Relaxed structures from a DFT study of the ligand transfer F* + Sn(acac)2 → acac* + SnF(acac), which hands acac to a top Zr atom (originally bonded to 6 F) on β-ZrF4(-111)

They can include metastable forms and reference structures, such as a clean host or a free molecule. Learned potentials proposed many of the starting structures, and made any amorphous part.

A slab (C10F108H14O4SnZr27), relaxed in r2SCAN+rVV10 with the first 40 atoms held:
164
Lattice="12.5928 0 0 -5.6259 14.2797 0 0 0 30" pbc="T T F"
F 6.562 5.092 6
F 6.148 13.282 6.018
F -0.37 8.184 6.238
F 1.135 10.67 6.421
F 6.27 8.835 6.526
F -0.159 4.394 6.559
F 0.443 13.901 6.705
F 3.51 0.959 6.776
F 0.489 1.557 6.794
F 4.364 11.042 6.801
F -3.847 11.376 6.829
F 8.179 2.036 6.931
F 2.119 6.652 6.933
F -2.265 6.295 7.135
F 5.268 2.695 7.272
Zr 12.093 0.12 7.498
Zr 0.02 9.569 7.461
F -1.667 10.677 7.642
F 10.385 1.208 7.726
Zr 5.885 4.556 7.659
F 4.163 5.598 7.713
Zr 5.387 9.849 7.846
Zr 4.942 0.502 7.925
Zr -1.109 5.087 8.024
F 9.955 3.728 8.215
F 3.912 8.376 8.154
F -2.123 13.208 8.306
F -4.617 13.315 8.34
F 6.993 10.913 8.529
F 7.528 3.866 8.616
F 1.436 8.527 8.563
Zr -3.421 11.593 8.655
F 5.202 13.104 8.728
Zr 8.681 2.07 8.759
F 0.542 6.084 8.799
Zr 2.582 6.747 8.757
F -1.248 8.412 8.835
F 6.688 1.378 8.873
F 6.454 6.139 8.859
F 0.396 10.797 9.154
F 6.259 8.594 9.349
F -0.301 3.629 9.398
F -3.402 9.604 9.407
F 8.796 0.088 9.452
F -0.126 0.989 9.47
F 3.986 1.573 9.526
F 4.38 10.831 9.525
F 0.047 13.422 9.466
F 5.034 3.978 9.56
F 2.649 4.775 9.633
F -1.969 6.08 9.756
F 10.357 2.13 10.141
F 4.325 6.808 10.089
F 8.281 7.277 10.157
F -1.77 11.542 10.171
F 2.134 12.143 10.177
Zr -2.416 7.99 10.421
Zr 4.059 12.693 10.376
F 1.696 2.57 10.504
F -4.281 12.019 10.608
Zr 3.63 3.168 10.741
Zr 6.229 7.146 10.74
F 7.962 2.651 10.809
F 1.868 7.253 10.819
Zr 0.121 11.925 10.831
Zr -0.344 2.31 11
F -0.476 7.922 11.142
F 5.944 12.672 11.1
F 6.764 5.173 11.249
F 0.81 9.971 11.441
F 5.61 2.804 11.644
F 5.651 8.983 11.629
F -0.832 4.268 11.729
F -0.535 13.787 11.838
F 0.174 0.424 11.862
F -2.539 9.353 11.857
F 3.761 14.081 11.886
F 3.589 4.68 12.044
F 3.972 11.33 11.988
F 3.499 1.698 12.136
F -2.504 6.718 12.137
F 9.227 4.337 12.158
F 3.128 8.933 12.189
F -3.155 13.612 12.286
F 7.469 7.375 12.42
F 10.743 1.993 12.465
Zr 7.301 3.621 12.487
F 5.019 6.7 12.482
Zr 1.087 8.21 12.488
F -1.019 11.421 12.528
F 1.42 12.186 12.485
Zr 7.528 12.74 12.498
F 0.771 2.624 12.808
F 6.292 11.12 13.135
F -3.768 11.163 13.079
F -0.088 6.568 13.187
Zr -1.724 5.161 13.346
Zr 4.699 9.76 13.281
F 8.147 2.023 13.432
F 2.378 6.787 13.428
Zr 4.047 0.059 13.508
F -0.714 8.914 13.578
F 5.509 13.481 13.595
F 5.521 4.17 13.685
Zr 9.949 0.739 13.882
F 7.737 5.172 13.87
F 1.595 9.74 13.916
Zr 4.01 5.616 14.007
Zr -2.115 10.388 13.992
F 2.583 4.066 14.165
F 9.101 8.748 14.158
F 6.461 8.876 14.24
F 2.39 1.124 14.293
F 5.002 1.528 14.297
F -4.765 13.2 14.32
F 2.859 13.547 14.284
F 10.105 3.743 14.427
F -0.072 4.4 14.357
F 0.225 13.424 14.359
Zr 7.736 7.224 14.507
F 4.047 8.399 14.506
F 3.63 11.068 14.484
Zr 1.585 11.836 14.54
F -2.171 12.652 14.468
F 11.86 1.484 14.571
F 9.774 6.371 14.635
F 5.834 6.436 14.843
Zr 1.045 2.607 14.939
F -0.254 11.006 14.948
F 9.577 1.16 15.712
F 3.571 5.796 15.837
F -2.609 10.419 15.823
O 2.574 2.943 16.346
O 0.916 0.944 16.395
H 5.324 2.835 16.363
F 7.879 7.379 16.387
F 1.846 12.016 16.403
F -0.217 3.199 16.465
H -4.178 12.547 16.544
C 1.865 0.28 16.948
C 3.419 2.149 16.895
C 3.151 0.8 17.12
C 4.727 2.755 17.277
H 9.955 6.205 17.358
C -4.103 13.192 17.424
H 3.905 0.187 17.593
H 4.578 3.765 17.657
Sn 11.477 1.923 17.94
H -5.086 13.194 17.9
H 5.275 2.144 17.991
H -3.352 12.784 18.096
O 10.475 3.749 18.346
C 10.152 6.07 18.424
C -1.559 4.879 18.598
H 2.645 4.642 18.656
H -1.998 6.983 18.816
H 9.185 5.888 18.893
C -0.23 5.045 18.99
O 0.494 2.773 19.053
C 0.709 4.031 19.195
H 0.109 6.059 19.154
C 2.105 4.407 19.579
H 2.602 3.571 20.067
H 2.131 5.294 20.21

A slab (C10F108H14O4SnZr27), relaxed in r2SCAN+rVV10 with the first 40 atoms held:
164
Lattice="12.5928 0 0 -5.6259 14.2797 0 0 0 30" pbc="T T F"
F 6.562 5.092 6
F 6.148 13.282 6.018
F -0.37 8.184 6.238
F 1.135 10.67 6.421
F 6.27 8.835 6.526
F -0.159 4.394 6.559
F 0.443 13.901 6.705
F 3.51 0.959 6.776
F 0.489 1.557 6.794
F 4.364 11.042 6.801
F -3.847 11.376 6.829
F 8.179 2.036 6.931
F 2.119 6.652 6.933
F -2.265 6.295 7.135
F 5.268 2.695 7.272
Zr 12.093 0.12 7.498
Zr 0.02 9.569 7.461
F -1.667 10.677 7.642
F 10.385 1.208 7.726
Zr 5.885 4.556 7.659
F 4.163 5.598 7.713
Zr 5.387 9.849 7.846
Zr 4.942 0.502 7.925
Zr -1.109 5.087 8.024
F 9.955 3.728 8.215
F 3.912 8.376 8.154
F -2.123 13.208 8.306
F -4.617 13.315 8.34
F 6.993 10.913 8.529
F 7.528 3.866 8.616
F 1.436 8.527 8.563
Zr -3.421 11.593 8.655
F 5.202 13.104 8.728
Zr 8.681 2.07 8.759
F 0.542 6.084 8.799
Zr 2.582 6.747 8.757
F -1.248 8.412 8.835
F 6.688 1.378 8.873
F 6.454 6.139 8.859
F 0.396 10.797 9.154
F 6.255 8.589 9.35
F 8.797 0.085 9.446
F -0.303 3.646 9.415
F -3.406 9.602 9.4
F -0.124 1.004 9.467
F 3.986 1.573 9.532
F 4.368 10.825 9.515
F 0.043 13.427 9.473
F 5.031 3.986 9.561
F 2.646 4.772 9.63
F -1.972 6.078 9.76
F 10.358 2.133 10.131
F 4.32 6.799 10.089
F 8.278 7.277 10.161
F -1.771 11.539 10.173
F 2.128 12.144 10.173
Zr -2.419 7.991 10.418
Zr 4.057 12.682 10.361
F 1.692 2.568 10.508
F -4.27 12.037 10.604
Zr 3.626 3.172 10.742
Zr 6.222 7.135 10.741
F 7.962 2.635 10.822
F 1.864 7.248 10.825
Zr 0.117 11.926 10.835
Zr -0.347 2.319 11.007
F -0.481 7.907 11.146
F 5.943 12.672 11.077
F 6.78 5.167 11.253
F 0.801 9.963 11.441
F 5.606 2.813 11.637
F 5.615 8.959 11.619
F -0.843 4.273 11.754
F -2.53 9.365 11.838
F -0.558 13.78 11.848
F 0.133 0.432 11.862
F 3.744 14.083 11.873
F 3.972 11.329 11.971
F 3.54 4.665 12.061
F -2.521 6.725 12.15
F 3.485 1.719 12.155
F 9.224 4.339 12.157
F 3.111 8.93 12.198
F -3.183 13.67 12.31
F 10.701 2.005 12.449
F 7.461 7.384 12.421
Zr 7.302 3.611 12.496
F 5.016 6.666 12.485
Zr 1.079 8.205 12.493
F -1.009 11.415 12.536
F 1.423 12.185 12.483
Zr 7.523 12.743 12.494
F 0.768 2.643 12.817
F 6.311 11.094 13.087
F -3.752 11.186 13.063
F -0.103 6.565 13.2
Zr 4.693 9.762 13.276
Zr -1.747 5.175 13.358
F 2.372 6.774 13.446
Zr 4.043 0.103 13.521
F 8.168 2.025 13.469
F 5.478 13.394 13.537
F -0.724 8.914 13.579
F 5.534 4.177 13.67
Zr 9.961 0.676 13.824
F 7.749 5.171 13.876
F 1.579 9.739 13.922
Zr 3.999 5.59 14.021
Zr -2.119 10.397 13.994
F 9.104 8.761 14.114
F 5.117 1.531 14.232
F 6.448 8.884 14.207
F 2.666 4.018 14.256
F -4.785 13.208 14.312
F 2.839 13.558 14.274
F 2.492 1.22 14.433
F 11.89 1.353 14.425
F 10.079 3.752 14.438
F -0.093 4.416 14.394
F 0.219 13.412 14.368
Zr 7.735 7.244 14.495
F 4.043 8.413 14.51
F 3.62 11.08 14.46
Zr 1.564 11.832 14.542
F -2.17 12.684 14.467
F 9.761 6.39 14.663
F 5.858 6.436 14.853
Zr 0.91 2.59 14.983
F -0.269 10.999 14.969
F 9.788 0.972 15.738
F -2.636 10.428 15.818
H 6.445 2.982 15.933
F 3.625 5.815 15.866
O 0.91 0.942 16.341
F -0.667 3.002 16.328
F 7.832 7.633 16.347
F 1.871 12.007 16.397
O 1.974 3.333 16.585
H 6.016 4.514 16.753
H -3.58 12.856 16.806
C 6.5 3.545 16.867
C 1.696 0.599 17.281
O 8.573 2.562 17.333
C 7.925 3.667 17.307
C 2.532 2.864 17.643
H 5.956 2.952 17.607
H 7.811 5.77 17.566
H -1.609 6.768 17.643
C 8.453 4.908 17.655
C -3.96 13.435 17.653
Sn 10.604 2.136 17.784
H -4.994 13.117 17.799
H 3.745 4.583 17.938
C 2.522 1.51 17.958
C 9.754 5.123 18.121
O 10.616 4.202 18.345
H 9.42 7.246 18.322
C -2.369 6.517 18.388
C 3.164 3.879 18.534
H -3.367 13.217 18.538
H 3.088 1.167 18.811
H 2.365 4.459 19.007
H 3.774 3.422 19.31
H -1.884 6.561 19.364
